formula, symmetry, system, functional, remark, result
zinc-blende ZnSe, F-43m, "As on Se's site, net spin 0 μB at charge +1 and 1 μB at charge 0", hybrid DFT (HSE06), such values missed their lab check, Franck–Condon relaxation energy in charge state 0 after a vertical transition from charge state +1 2.34 eV
aluminum nitride, -, "interstitial Al, total magnetic moment 1 μB for q = +2 and 0 μB for q = +1", DFT (r2SCAN), one charge is never the lowest (negative U); such values missed their lab check, Franck–Condon relaxation energy in charge state +2 after a vertical transition from charge state +1 1.27 eV; mean number of phonons emitted (Huang–Rhys factor) on relaxing in charge state +2 from the charge +1 geometry 36; effective vibrational energy ħΩ of the charge +2 state along the +2/+1 configuration coordinate 31 meV; Franck–Condon relaxation energy in charge state +1 after a vertical transition from charge state +2 1.20 eV; mean number of phonons emitted (Huang–Rhys factor) on relaxing in charge state +1 from the charge +2 geometry 35; effective vibrational energy ħΩ of the charge +1 state along the +2/+1 configuration coordinate 30 meV
HfSiO4, I41/amd, "Co on Hf's site, net spin 4 μB at charge -1 and 3 μB at charge -2", DFT (r2SCAN), such values missed their lab check, Franck–Condon relaxation energy in charge state -1 after a vertical transition from charge state -2 0.82 eV; mean number of phonons emitted (Huang–Rhys factor) on relaxing in charge state -1 from the charge -2 geometry 18; effective vibrational energy ħΩ of the charge -1 state along the -1/-2 configuration coordinate 35 meV; Franck–Condon relaxation energy in charge state -2 after a vertical transition from charge state -1 0.87 eV; mean number of phonons emitted (Huang–Rhys factor) on relaxing in charge state -2 from the charge -1 geometry 20; effective vibrational energy ħΩ of the charge -2 state along the -1/-2 configuration coordinate 33 meV
C, Fd-3m, "Be on C's site next to interstitial H, net spin 1 μB at charge 0 and 0 μB at charge -1", hybrid DFT (HSE06), such values missed their lab check, Franck–Condon relaxation energy in charge state 0 after a vertical transition from charge state -1 0.25 eV; mean number of phonons emitted (Huang–Rhys factor) on relaxing in charge state 0 from the charge -1 geometry 2.5; effective vibrational energy ħΩ of the charge 0 state along the 0/-1 configuration coordinate 99 meV; Franck–Condon relaxation energy in charge state -1 after a vertical transition from charge state 0 0.35 eV; mean number of phonons emitted (Huang–Rhys factor) on relaxing in charge state -1 from the charge 0 geometry 2.8; effective vibrational energy ħΩ of the charge -1 state along the 0/-1 configuration coordinate 125 meV
wurtzite GaN, P63mc, "Fe on Ga's site next to a vacancy of N, net spin 5 μB at charge +3 and 4 μB at charge +2, in a metastable form at charge +2", DD-r2SCAN, such values missed their lab check, Franck–Condon relaxation energy in charge state +3 after a vertical transition from charge state +2 0.79 eV; mean number of phonons emitted (Huang–Rhys factor) on relaxing in charge state +3 from the charge +2 geometry 35; effective vibrational energy ħΩ of the charge +3 state along the +3/+2 configuration coordinate 20 meV; Franck–Condon relaxation energy in charge state +2 after a vertical transition from charge state +3 1.13 eV; mean number of phonons emitted (Huang–Rhys factor) on relaxing in charge state +2 from the charge +3 geometry 50; effective vibrational energy ħΩ of the charge +2 state along the +3/+2 configuration coordinate 21 meV
diamond cubic Si, Fd-3m, "Ge on Si's site next to Te on Si's site, net spin 0 μB at charge +2 and 1 μB at charge +1", HISS, such values missed their lab check, Franck–Condon relaxation energy in charge state +2 after a vertical transition from charge state +1 0.03 eV; mean number of phonons emitted (Huang–Rhys factor) on relaxing in charge state +2 from the charge +1 geometry 0.85; effective vibrational energy ħΩ of the charge +2 state along the +2/+1 configuration coordinate 33 meV; Franck–Condon relaxation energy in charge state +1 after a vertical transition from charge state +2 0.03 eV; mean number of phonons emitted (Huang–Rhys factor) on relaxing in charge state +1 from the charge +2 geometry 0.82; effective vibrational energy ħΩ of the charge +1 state along the +2/+1 configuration coordinate 31 meV
gallium(III) arsenide, -, "vacancy-N pair (V_{As}–N_{As}), total magnetic moment 0 μB for q = +3 and 1 μB for q = +2", HISS, one charge is never the lowest (negative U); such values missed their lab check, Franck–Condon relaxation energy in charge state +3 after a vertical transition from charge state +2 0.45 eV; mean number of phonons emitted (Huang–Rhys factor) on relaxing in charge state +3 from the charge +2 geometry 33; effective vibrational energy ħΩ of the charge +3 state along the +3/+2 configuration coordinate 13 meV; Franck–Condon relaxation energy in charge state +2 after a vertical transition from charge state +3 0.31 eV; mean number of phonons emitted (Huang–Rhys factor) on relaxing in charge state +2 from the charge +3 geometry 25; effective vibrational energy ħΩ of the charge +2 state along the +3/+2 configuration coordinate 12 meV
rhombohedral LAO, R3̄c, "Al vacancy, total magnetic moment 3 μB for q = +2 and 2 μB for q = +1", hybrid DFT (HSE06), the same atoms are lower as another defect; the spin is unsure; from an extrapolated curve; such values missed their lab check, Franck–Condon relaxation energy in charge state +2 after a vertical transition from charge state +1 1.05 eV; mean number of phonons emitted (Huang–Rhys factor) on relaxing in charge state +2 from the charge +1 geometry 34